Calculations on an ordered monolayer of the carboxylic acid C13H10O2 (R-COOH → RCOO* + H*, R = biphenyl-4-yl, H* on a surface anion) on bare rutile TiO<sub>2</sub>(110) with optB88-vdW on rev-vdW-DF2 geometries (remark: not checked against measurements; sensitive to the slab's thickness; a small difference, which magnifies errors; at one density or more, not every molecule is bonded to the surface; at one density or more, protons moved, so the layer isn't quite the equation's product) yield a differential reaction energy per molecule from 3.49 to 5.23 molecules/nm² (negative = favorable) of -2.2 eV. Calculations on an ordered monolayer of the alcohol C18H38O (R-OH → RO* + H*, R = octadecyl, H* on a surface anion) on bare rutile SnO2(110) with BEEF-vdW on rev-vdW-DF2 geometries (remark: not checked against measurements; sensitive to the slab's thickness; a small difference, which magnifies errors; at one density or more, protons moved, so the layer isn't quite the equation's product) yield a differential reaction energy per molecule from 3.11 to 4.66 molecules/nm² (negative = favorable) of -1.5 eV. With optB88-vdW on rev-vdW-DF2 geometries, we obtain for an ordered monolayer of the carboxylic acid C9H18O2 (R-COOH → RCOO* + H*, R = octyl, H* on a surface anion) on adsorbate-free MgO(100) (remark: not checked against measurements; a small difference, which magnifies errors) a differential reaction energy per molecule from 3.25 to 3.79 molecules/nm² (negative = favorable) of -2.6 eV and a differential reaction energy per molecule from 3.79 to 4.55 molecules/nm² (negative = favorable) of -3.0 eV. With r2SCAN+rVV10 on rev-vdW-DF2 geometries, we obtain for an ordered monolayer of the thiol C18H38S (R-SH → RS* + ½ H2, R = octadecyl) on bare CoSi2(111), ending in a Si-Co-Si trilayer (remark: not checked against measurements; a small difference, which magnifies errors) a differential reaction energy per molecule from 3.28 to 4.10 molecules/nm² (negative = favorable) of -2.5 eV and a differential reaction energy per molecule from 4.10 to 5.47 molecules/nm² (negative = favorable) of 2.0 eV. With optB88-vdW on rev-vdW-DF2 geometries, we obtain for an ordered monolayer of the sulfonic acid C6H6O3S (R-SO3H → RSO3* + H*, R = phenyl, H* on a surface anion) on alpha-phase Al<sub>2</sub>O<sub>3</sub> with a clean exposed (1-102) plane (remark: not checked against measurements; a small difference, which magnifies errors) a differential reaction energy per molecule from 2.74 to 4.11 molecules/nm² (negative = favorable) of -4.0 eV. With r2SCAN+rVV10 on rev-vdW-DF2 geometries, we obtain for an ordered monolayer of the phosphonic acid C18H39O3P (R-PO(OH)2 → RPO3H* + ½ H2, R = octadecyl) on Al(111) (clean surface) (remark: not checked against measurements; a thicker slab binds a little more weakly; a small difference, which magnifies errors) a differential reaction energy per molecule from 3.63 to 4.15 molecules/nm² (negative = favorable) of -3.5 eV and a differential reaction energy per molecule from 4.15 to 4.84 molecules/nm² (negative = favorable) of -4.1 eV. Calculations on an ordered monolayer of the phosphonic acid C12H27O3P (R-PO(OH)2 → RPO3H* + ½ H2, R = dodecyl) on adsorbate-free RuAl(110) with rev-vdW-DF2 (remark: not checked against measurements; r2SCAN+rVV10's magnetism here may be an artefact; a small difference, which magnifies errors) yield a differential reaction energy per molecule from 3.19 to 3.99 molecules/nm² (negative = favorable) of -2.4 eV. Calculations on an ordered monolayer of the amine C4H11N (R-NH2 → RNH2*, R = butyl) on bare tetragonal SrTiO3(001), SrO-ended with BEEF-vdW on rev-vdW-DF2 geometries (remark: not checked against measurements; a small difference, which magnifies errors) yield a differential reaction energy per molecule from 3.30 to 4.95 molecules/nm² (negative = favorable) of -1.0 eV.